DFT results

compound; system; method; remark; quadrupole coupling C_Q of ¹¹⁵In [MHz]
melt-quenched amorphous InGaZnO4 (quench rate 270 K/ps); In atom (bonded to 6 O at 2.05 to 2.50 Å), pristine structure from quench run 2; LAK on r²SCAN geometries; "such values missed their lab check, which had only other elements; a learned potential made the glass"; 206